Task: estimate the rVV10 result for monoclinic HfSn₂Se₆ in No. 12.
Answer: lowest zone-center optical phonon frequency (negative if imaginary) 23.88 cm-1

Task: estimate the DFT (PBEsol) result for Cs2RbAsF6 in Fm-3m (+1.6% uniaxial strain along [110]).
Answer: volume per atom 21 Å^3/atom